Simulation summary

Compound	Space group	Case	Method	Remark	Upper cutoff frequency for 50% of the cumulative phonon thermal conductivity [THz]	Phonon mean free path Λ corresponding to a normalized cumulative thermal conductivity of 50% [nm]
4H-SiC	P63mc	Na on Si's site, 4H polytype, quasi-cubic (k) Si site, charge -3, no free-carrier scattering, 1e20 defects/cm³, 300 K, relaxation-time approximation	HSE06 (partly with r2SCAN force constants) + T-matrix and Boltzmann transport	the same calculation in r2SCAN missed its lab check on dopants that give free carriers; the defect's scattering is probably a little low; from a small supercell, whose images affect the defect strongly	3.0	1600